First-principles data

Formula & Space group & System & Functional & Adsorption energy of H by HSE06+D4 [eV] & Adsorption energy of S by HSE06+D4 [eV] & Adsorption energy of H less that of S by HSE06+D4 [eV] \\
\hline
MoGa2 & Fddd & (001) surface & the study of adsorption in HSE06+D4 (starting from r2SCAN's structures) & -0.39 & -1.78 & 1.39 \\
CuAu I(1 0 1) & - & - & the study of adsorption in HSE06+D4 (starting from r2SCAN's structures) & -0.08 & -0.99 & 0.91 \\